Simulation summary

FrKI2 (R-3m); TPSS (remark: doubtful: it includes the strain energy of another functional's geometry); ΔE_f: -1.61 eV atom⁻¹
Sr2AuBiO6 (C2/m, No. 12), Pb_Sr, 1 in 10; optB88-vdW (remark: doubtful: it includes the strain energy of another functional's geometry); substitution energy E_sub: 4.42 eV
LaZn4 (Cmcm), (100) surface, 6.2 Å film; r²SCAN (remark: doubtful); density of states N(E) averaged over approximately E_F ± 0.2 eV: 0.687 states/eV per atom
MnFe2Co (Pmm2, No. 25); GGA-PBEsol; longitudinal sound velocity v_l (polycrystalline): 6.476 km s⁻¹; polycrystalline shear wave velocity: 3.513 km s⁻¹; Debye temperature derived from elastic moduli: 527.5 K